Computed values

With r²SCAN+rVV10, we obtain for the (311) surface of In2Sn5Bi2 (C2/m) a surface energy per unit area of 0.3 J/m2.
With r2SCAN, we obtain for Y3ZrO (Pm-3m) a heat of formation of -1.2 eV per atom.
Calculations on the yttrium aluminum chromium oxide Y<sub>16</sub>Al<sub>15</sub>CrO<sub>48</sub> (P-1, triclinic) with r²SCAN0 yield a V/N of 10 Å³ per atom.
Calculations on a (100)-oriented surface of orthorhombic lanthanum scandate with r2SCAN yield a CBM depth below vacuum (semi-local functional) of 1.69 eV and an ionization potential (semilocal DFT) of 6.19 eV.
With the study of doping limits (r²SCAN+rVV10, against HSE06's band edges), we obtain for the rubidium silver copper telluride RbAg<sub>2</sub>CuTe<sub>2</sub> (C2/m, monoclinic) a CBM energy minus n-type Fermi-level pinning energy of 0.68 eV and a p-type doping limit above the VBM of -0.41 eV.
With r2SCAN, we obtain for a neutral Zn vacancy in CsZn4P3 (P4/mmm) (Zn-rich) a defect formation energy of 1.4 eV.
With band alignment in G0W0 (on r²SCAN's bands), we obtain for the (101) surface of MgBe2Te3 (Cc) a G₀W₀ ionisation potential (IP) of 6.54 eV and a G0W0 electron affinity of the most stable surface of 3.20 eV.
With the study of adsorption in HSE06 (starting from r²SCAN's structures), we obtain for a (021)-oriented surface of intermetallic Ti<sub>2</sub>VPt<sub>5</sub> (Ibam, orthorhombic) a HSE06 adsorption energy of CO of -1.515 eV.
Calculations on a (001)-oriented surface of holmium niobium germanide HoNbGe (P4/nmm, tetragonal) with r2SCAN yield a ΔE<sub>ads</sub> of undissociated N<sub>2</sub> at the r²SCAN level of -1.12 eV.
Calculations on a neutral vacant N site (Va<sub>N</sub>) in Ca<sub>2</sub>BN (C2/m, monoclinic) with r2SCAN yield a total magnetic moment difference (cell with one vacancy minus perfect cell) of 0.00 Bohr magnetons.
Calculations on intermetallic CeIrIn<sub>2</sub> (Cmcm, orthorhombic) with r2SCAN yield a V/N of 23 Å³ per atom.
With r2SCAN, we obtain for a (110)-oriented surface of intermetallic HfGa (Pbcm, orthorhombic) a WF of 4.5 eV.
With r²SCAN+U, we obtain for the calcium vanadium oxide Ca<sub>5</sub>V<sub>3</sub>O<sub>12</sub> (Pnma, orthorhombic) a V/N of 14 Å³ per atom.
Calculations on a (11-23)-oriented surface of AlSbO<sub>3</sub> (R3m, rhombohedral) with LDA yield a surface energy per unit area of 1.2 J/m2.
Calculations on a neutral O vacancy in R-Nb2O5 (C2/m) with r2SCAN (remark: unsure) yield a total magnetic moment difference (cell with one vacancy minus perfect cell) of 0.00 Bohr magnetons.
Calculations on the yttrium selenide Y<sub>5</sub>Se<sub>3</sub> (Pnma, orthorhombic) with r2SCAN yield a V/N of 24 Å³ per atom.
With evGW0 from r²SCAN, we obtain for C2HN7O6 (P21/c) a minimum vertical QP gap in eigenvalue-only self-consistent GW with fixed W (evGW0) of 7.35 eV.
Calculations on the magnesium zinc sulfide MgZn<sub>4</sub>S<sub>5</sub> (Cmc2<sub>1</sub>, orthorhombic) with DD-r²SCANH with spin-orbit coupling yield a theoretical band-gap energy of 4.3 eV.
With r²SCAN+U, we obtain for Zn2CoTeO6 (C2/c) a rigidity modulus of 54 GPa and an E of 146 GPa.
Calculations on intermetallic MnFeSn<sub>4</sub> (I422, tetragonal) with r2SCAN yield a heat of formation of 0.1 eV per atom.
Calculations on the (112) surface of ZrGeO4 (I41/a) with G0W0@r²SCAN, with the vacuum from r²SCAN yield a G₀W₀ ionisation potential (IP) of 9.62 eV and a G0W0 electron affinity of 3.29 eV.
Calculations on the potassium rhodium phosphide KRh<sub>2</sub>P<sub>2</sub> (I4/mmm, tetragonal) with r2SCAN yield an elongation of the equilibrium crystal habit of 1, a flatness of the equilibrium crystal shape of 2.42, a Wulff area fraction of the main facet family of 39.3 %, a Wulff-shape surface energy Σγ_hkl A<sub>hkl</sub>/ΣA_hkl of 0.69 J/m2, a nanoparticle formation energy (size 5 nm) of -0.728 eV per atom and a sphericity of the Wulff shape of 0.83.
Calculations on alpha-zirconium oxyphosphate with r2SCAN yield a total magnetic moment per atom of 0.0 μB per atom.
Calculations on Na<sub>3</sub>AsSe<sub>3</sub> (P2<sub>1</sub>3, cubic) with HSE06 yield a theoretical direct band gap of 2.92 eV and a theoretical E<sub>g</sub>^SOC of 2.76 eV.
Calculations on the calcium aluminum fluoride Ca<sub>2</sub>AlF<sub>7</sub> (Pnma, orthorhombic) with r2SCAN yield a total magnetic moment per atom of 0.0 μB per atom.
Calculations on intermetallic Pt<sub>4</sub>Au<sub>5</sub> (I4/mmm, tetragonal) with r2SCAN yield a compression modulus of 202 GPa.
Calculations on the (111) surface of ZrCuSi (Pnma) with r2SCAN yield a surface energy per unit area of 2.1 J/m2.
Calculations on Ag<sub>2</sub>TeSe<sub>3</sub> (Cc, monoclinic) with r²SCAN+rVV10 yield a total magnetic moment per atom of 0.0 μB per atom.
With r2SCAN, we obtain for intermetallic Dy<sub>2</sub>Ho<sub>2</sub>Ir<sub>3</sub> (I2<sub>1</sub>3, cubic) (no spin) a heat of formation of -0.9 eV per atom.
Calculations on inverse perovskite strontium lithium hydride (Pm-3m, cubic) with r2SCAN yield an electronic part of the relative permittivity at the r²SCAN level of 4.28.
Calculations on the (001) surface of Pb2IBrF2 (P4/nmm) with band alignment in G0W0 (on r²SCAN's bands) yield a G₀W₀ ionisation potential (IP) of 7.79 eV and a G0W0 electron affinity of the most stable surface of 4.19 eV.
Calculations on the strontium copper niobium oxide Sr<sub>23</sub>CuNb<sub>4</sub>O<sub>32</sub> (Cm, monoclinic) with r2SCAN yield a theoretical density of 4.75 g/cm^3, an energy relative to the most stable decomposition products of 67 meV/atom and an E<sub>coh</sub> of 5.63 eV per atom.